Calculated properties

Task: estimate the PBE0 result for monoclinic Ba15 F24 Mn1 O4 (#8).
Answer: formation energy -3.7 eV/atom

Q: What does DFT (r2SCAN) give for rhombohedral ordered HoTe$_{0.2}$S$_{0.8}$ (#166)?
A: The formation energy is -2.1 eV/atom.

Task: estimate the DFT (r2SCAN) result for hexagonal As1 Au1 Ca1 (#194).
Answer: formation energy -1.0 eV/atom

Task: estimate the DFT (r2SCAN) result for rhombohedral Fe9 Sc2 Th1 (#166).
Answer: formation energy -0.1 eV/atom

Task: estimate the r²SCAN+U result for triclinic Fe8 O9 (#2).
Answer: formation energy -1.5 eV/atom

Task: estimate the r²SCAN+rVV10 result for trigonal Mn2 Sb2 Sr1 (#164).
Answer: formation energy -0.7 eV/atom

Q: What does DFT (r2SCAN) give for orthorhombic C1 Os2 Si1 Th1 (#63)?
A: The formation energy is -0.6 eV/atom.

Q: What does hybrid DFT (HSE06) give for tetragonal Cd1 Hg4 Se4 Te1 (#82)?
A: The formation energy is -0.4 eV/atom.

Q: What does DFT (r2SCAN) give for hexagonal In12 Pt7 Sr2 (#174)?
A: The formation energy is -0.7 eV/atom.

Task: estimate the r²SCAN+rVV10 result for rhombohedral Rh3 S2 Tl2 (#166).
Answer: formation energy -0.4 eV/atom

Q: What does DFT (r2SCAN) give for Ca7GaNb8F48 (P-1)?
A: The formation energy is -3.5 eV/atom.

Q: What does DFT (r2SCAN) give for Ba4Cu2Sc2O9 (Pmmm)?
A: The formation energy is -2.7 eV/atom.

Q: What does r²SCAN+rVV10 give for inverse perovskite Ti$_{3}$InN?
A: The formation energy is -1.0 eV/atom.

Q: What does r²SCAN+rVV10 give for Cd(OH)2 (P-3m1)?
A: The formation energy is -1.2 eV/atom.
Experimentally, it has a formation enthalpy of -561 kJ/mol, or -1.16 eV/atom (hexagonal, 298 K).

Q: What does optB86b-vdW give for orthorhombic Na2 P2 Ti1 (#72)?
A: The formation energy is -0.6 eV/atom.

Q: What does DFT (r2SCAN) give for tetragonal Fe1 Hf15 Ir16 La8 (#115)?
A: The formation energy is -0.9 eV/atom.